Computed values

According to ωB97X-D3(BJ), gaseous S2F2 (name: disulfur difluoride) has a partial charge per F atom (Hirshfeld) of -0.14 e and a partial charge per S atom (Hirshfeld) of 0.14 e.
According to ωB97X-D3(BJ), gaseous C2F4 (name: tetrafluoroethylene) has a partial charge per F atom (Hirshfeld) of -0.05 e and a partial charge per C atom (Hirshfeld) of 0.10 e.